First-principles data

| formula | symmetry | system | functional | remark | result |
|---|---|---|---|---|---|
| NbSe8Ta | P422, #89 | - | r²SCAN | - | density of states within about 0.2 eV of the Fermi level 0.241 states/eV per atom |
| AlNi6Te2 | I4mm, #107 | - | HSE | doubtful: the average over energy may be far from the value at the Fermi level itself, and can even change the other way | density of states within about 0.2 eV of the Fermi level 0.284 states/eV per atom |
| CuP2Si | I-42d, #122 | -1.2% uniaxial strain along [100] | HSE | - | density of states within about 0.2 eV of the Fermi level 0.439 states/eV per atom |
| B3CCo2Gd2 | P1, #1 | at 3 GPa | HSE | - | density of states within about 0.2 eV of the Fermi level 0.218 states/eV per atom; spin polarisation near the Fermi level 3.81 %; largest spin moment on one atom 7.028 μB |
| Ag2BaSnZn | Imm2, #44 | - | WC | - | density of states within about 0.2 eV of the Fermi level 0.373 states/eV per atom |
| Mo3Nb5 | P4/mmm, #123 | -2.4% uniaxial strain along [001] | r²SCAN | - | density of states within about 0.2 eV of the Fermi level 0.800 states/eV per atom; energy relative to the unstrained cell 9.506 meV/atom; uniaxial stress, positive in tension -7.134 GPa |
| Hf3IrPdIn3 | P-6 | on the lattice of Ti3IrPdIn3 | LDA | - | density of states within about 0.2 eV of the Fermi level 0.499 states/eV per atom |
| plutonium monosilicide (PuSi) | Pm-3m, #221 | - | HSE | - | density of states within about 0.2 eV of the Fermi level 1.545 states/eV per atom; spin polarisation near the Fermi level 67.58 %; largest spin moment on one atom 4.965 μB; energy relative to the Pnma structure 751.8 meV/atom |
| AsAuSr | P-6m2, #187 | - | GGA-PBEsol | - | density of states within about 0.2 eV of the Fermi level 0.254 states/eV per atom; mean Fermi velocity 3.868 10⁵ m/s; shear modulus (Hill average) 31.72 GPa; Young's modulus (Hill average) 81.70 GPa; elastic constant C11 140.7 GPa; elastic constant C12 72.17 GPa |
| rhombohedral bismuth | R-3m, #166 | +1.5% shear strain between [1-100] and [11-20] | HSE | doubtful: the k-mesh, or the interpolation on it, may be too coarse | density of states within about 0.2 eV of the Fermi level 0.048 states/eV per atom |
| CeFeGe2 | Cmcm, #63 | - | MGGAC | doubtful: the average over energy may be far from the value at the Fermi level itself, and can even change the other way | density of states within about 0.2 eV of the Fermi level 1.239 states/eV per atom |
| MnSe4Si | C2/m, #12 | on the lattice of TiMnSe4 | GGA-PBEsol | - | density of states within about 0.2 eV of the Fermi level 0.217 states/eV per atom; spin polarisation near the Fermi level -1.11 %; largest spin moment on one atom 3.220 μB |
| La5P4S | Immm, #71 | - | r²SCAN | - | density of states within about 0.2 eV of the Fermi level 0.229 states/eV per atom; shear modulus (Hill average) 47.27 GPa; Young's modulus (Hill average) 117.9 GPa; Poisson's ratio (Hill average) 0.247; longitudinal speed of sound in a polycrystal 5.233 km/s; transverse speed of sound in a polycrystal 3.032 km/s |
| C15 Co2Y | - | - | rev-vdW-DF2 | - | density of states within about 0.2 eV of the Fermi level 1.340 states/eV per atom; spin polarisation near the Fermi level -31.12 %; largest spin moment on one atom 0.811 μB |
| OTi6 | P-31m, #162 | +2% uniaxial strain along [0001] | optB86b-vdW | - | density of states within about 0.2 eV of the Fermi level 0.823 states/eV per atom |
| BaN3Os | Pmc21, #26 | on the lattice of BaFeN3 | vdW-DF-C09 | - | density of states within about 0.2 eV of the Fermi level 0.294 states/eV per atom |
| Cu3Pd4Sn2 | C2/m, #12 | +1% biaxial strain in the (100) plane | r²SCAN | - | density of states within about 0.2 eV of the Fermi level 0.273 states/eV per atom; energy relative to the unstrained cell 2.152 meV/atom; mean in-plane stress, positive in tension 2.376 GPa |
| yttrium antimonide (YSb) | P4/mmm, #123 | - | WC | - | density of states within about 0.2 eV of the Fermi level 0.923 states/eV per atom; mean Fermi velocity 3.507 10⁵ m/s |
| Fe6GeIn | P4/mmm, #123 | - | r²SCAN | - | density of states within about 0.2 eV of the Fermi level 0.432 states/eV per atom; spin polarisation near the Fermi level 1.62 %; largest spin moment on one atom 2.643 μB |
| Cd3Te4Zn | Pm-3m, #221 | - | LDA | - | density of states within about 0.2 eV of the Fermi level 0.551 states/eV per atom |
| CuNiRu | Imm2, #44 | - | GGA-PBEsol | - | density of states within about 0.2 eV of the Fermi level 1.507 states/eV per atom; mean Fermi velocity 2.055 10⁵ m/s |
| VZnGa | P63/mmc | - | PBEsol+D3(BJ)-ATM | - | density of states within about 0.2 eV of the Fermi level 0.610 states/eV per atom; spin polarisation near the Fermi level 42.77 %; largest spin moment on one atom 0.927 μB; magnetocrystalline anisotropy (positive for an easy axis) -0.065 meV/atom; magnetocrystalline anisotropy per volume (positive for an easy axis) -0.779 MJ/m³; orbital moment of the most magnetic element -0.014 μB |
| FeNi2V | P4/mmm, #123 | - | LDA (VWN) | doubtful | density of states within about 0.2 eV of the Fermi level 0.867 states/eV per atom; mean Fermi velocity 1.845 10⁵ m/s; spin polarisation near the Fermi level -73.15 %; largest spin moment on one atom 1.166 μB |
| 1T-niobium diselenide | P-3m1, #164 | +2.4% uniaxial strain along [11-20] | r2SCAN+rVV10 | - | density of states within about 0.2 eV of the Fermi level 0.626 states/eV per atom; mean Fermi velocity 4.375 10⁵ m/s; energy relative to the unstrained cell 4.612 meV/atom; uniaxial stress, positive in tension 2.802 GPa |
| Ni2IrPtCu2Al2 | P-4m2 | - | SG4 | - | density of states within about 0.2 eV of the Fermi level 0.579 states/eV per atom |
| Mg2Ni3Pt3 | Pmmm, #47 | - | r²SCAN | - | density of states within about 0.2 eV of the Fermi level 0.612 states/eV per atom; spin polarisation near the Fermi level -52.67 %; shear modulus (Hill average) 78.74 GPa; Young's modulus (Hill average) 205.1 GPa; largest spin moment on one atom 0.782 μB; Poisson's ratio (Hill average) 0.302 |
| Ge3Ni2 | C2/c, #15 | - | r²SCAN | - | density of states within about 0.2 eV of the Fermi level 0.347 states/eV per atom |
| AlCu2Ga5La2 | Amm2, #38 | +1.2% uniaxial strain along [001] | GGA-PBEsol | - | density of states within about 0.2 eV of the Fermi level 0.330 states/eV per atom; energy relative to the unstrained cell 0.810 meV/atom; uniaxial stress, positive in tension 1.103 GPa |
| PbTe3 | P4/nmm, #129 | - | r²SCAN | - | density of states within about 0.2 eV of the Fermi level 0.472 states/eV per atom |
| LaCu3P2 | P-3m1 | - | vdW-DF | - | density of states within about 0.2 eV of the Fermi level 0.088 states/eV per atom |
| CSiTiW | R3m, #160 | - | GGA-PBEsol | - | density of states within about 0.2 eV of the Fermi level 0.748 states/eV per atom; mean Fermi velocity 3.901 10⁵ m/s |
| AlGa4NSb4 | R3m, #160 | - | HSE | - | density of states within about 0.2 eV of the Fermi level 0.078 states/eV per atom |